Ni3Tc on amorphous ZrO2 by r2SCAN with HSE06 band edges (remark: a learned potential made the glass; doubtful) -> hole Schottky barrier 3.51 eV
CsCl-type PrHg(100) on a cubic CsPbBr3(100) substrate by r2SCAN+rVV10 with HSE06 band edges (remark: this method failed a lab check: a barrier's change between two metals on one substrate; 4f levels left out) -> hole Schottky barrier 0.980 eV
a-ZrO2/Sc3Hf interface by r2SCAN with HSE06 band edges (remark: a learned potential made the glass; doubtful) -> hole Schottky barrier 4.29 eV
amorphous Si0.7Er0.3O1.85 on GaN by r2SCAN with hybrid band edges (remark: a learned potential made the glass; 4f levels left out) -> valence band offset (VBO, barrier for holes) 1.36 eV
a-Al2O3/W3Mg interface by r2SCAN with HSE06 band edges (remark: a learned potential made the glass; doubtful) -> hole Schottky barrier 4.86 eV
Zn3Hf on amorphous SiO2 by r2SCAN with HSE06 band edges (remark: a learned potential made the glass; doubtful) -> hole Schottky barrier 5.35 eV
a-ZrO2/W3Al interface by r2SCAN with HSE06 band edges (remark: a learned potential made the glass; doubtful) -> hole Schottky barrier 3.94 eV
a-SiO2/Tc3Al interface by r2SCAN with HSE06 band edges (remark: a learned potential made the glass; doubtful) -> hole Schottky barrier 5.01 eV
a-Al2O3/Ta3Si interface by r2SCAN with HSE06 band edges (remark: a learned potential made the glass; doubtful) -> hole Schottky barrier 4.45 eV
a-ZrO2/ScTa interface by r2SCAN with HSE06 band edges (remark: a learned potential made the glass; doubtful) -> hole Schottky barrier 4.24 eV
monolayer PbI2 contacted by Tl(0001) by r2SCAN+rVV10 with HSE06 band edges (remark: this method failed a lab check: a barrier's change between two contacts, against spectra) -> hole Schottky barrier 3.01 eV
Ti3Zr on amorphous ZrO2 by r2SCAN with HSE06 band edges (remark: a learned potential made the glass; doubtful) -> hole Schottky barrier 4.19 eV
a-SiO2/Al3Pt interface by r2SCAN with HSE06 band edges (remark: a learned potential made the glass; doubtful) -> hole Schottky barrier 5.13 eV
a-HfO2/Ba3Ir interface by r2SCAN with HSE06 band edges (remark: a learned potential made the glass; doubtful) -> hole Schottky barrier 4.66 eV
a-Al2O3/Ag interface by r2SCAN with HSE06 band edges (remark: a learned potential made the glass; doubtful) -> hole Schottky barrier 4.26 eV
a-AlLuO3 gate dielectric on GaN by r2SCAN with hybrid band edges (remark: a learned potential made the glass) -> valence band offset (VBO, barrier for holes) 1.33 eV
a-ZrO2/Zr3Sn interface by r2SCAN with HSE06 band edges (remark: a learned potential made the glass; doubtful) -> hole Schottky barrier 4.27 eV
Nb3Hf on amorphous ZrO2 by r2SCAN with HSE06 band edges (remark: a learned potential made the glass; doubtful) -> hole Schottky barrier 4.03 eV
a-ZrO2/Sc3Al interface by r2SCAN with HSE06 band edges (remark: a learned potential made the glass; doubtful) -> hole Schottky barrier 4.35 eV
CdTa on amorphous SiO2 by r2SCAN with HSE06 band edges (remark: a learned potential made the glass; doubtful) -> hole Schottky barrier 5.56 eV
a-Al0.9B0.1O0.91N0.39 gate dielectric on GaN by r2SCAN with hybrid band edges (remark: a learned potential made the glass) -> valence band offset (VBO, barrier for holes) 0.470 eV
a-HfO2/CuTi interface by r2SCAN with HSE06 band edges (remark: a learned potential made the glass; doubtful) -> hole Schottky barrier 4.17 eV
a-P0.9Al0.1O2.4 gate dielectric on GaN by r2SCAN with hybrid band edges (remark: a learned potential made the glass) -> valence band offset (VBO, barrier for holes) 1.03 eV
a-SiO2/CdTi interface by r2SCAN with HSE06 band edges (remark: a learned potential made the glass; doubtful) -> hole Schottky barrier 5.40 eV
a-ZrO2/Co3Nb interface by r2SCAN with HSE06 band edges (remark: a learned potential made the glass; doubtful) -> hole Schottky barrier 3.68 eV
a-HfO2/Sn3Al interface by r2SCAN with HSE06 band edges (remark: a learned potential made the glass; doubtful) -> hole Schottky barrier 4.05 eV
a-B2O3 gate dielectric on GaN by r2SCAN with hybrid band edges (remark: a learned potential made the glass) -> valence band offset (VBO, barrier for holes) 2.54 eV
fcc Al(111) on a cubic PbSe(111) substrate, coincidence cell 3 by r2SCAN+rVV10 with HSE06 band edges (remark: this method failed a lab check: a barrier's change between two metals on one substrate) -> hole Schottky barrier 0.0853 eV
a-HfO2/MoZr interface by r2SCAN with HSE06 band edges (remark: a learned potential made the glass; doubtful) -> hole Schottky barrier 4.30 eV
a-SiO2/Os3Ti interface by r2SCAN with HSE06 band edges (remark: a learned potential made the glass; doubtful) -> hole Schottky barrier 5.20 eV
a-HfO2/Hf3Ta interface by r2SCAN with HSE06 band edges (remark: a learned potential made the glass; doubtful) -> hole Schottky barrier 4.34 eV
monolayer PbI2 contacted by Ag(111) by r2SCAN+rVV10 with HSE06 band edges (remark: this method failed a lab check: a barrier's change between two contacts, against spectra) -> hole Schottky barrier 2.83 eV